With PBEsol, we obtain for Cs2PbBr2ClI (I4mm) (remark: doubtful: the cell and its end members may not have kept one structure) an energy of mixing ΔE_mix (reference states: Cs2PbBr3I and Cs2PbCl3I, both in space group I4mm) of 11.99 meV per atom.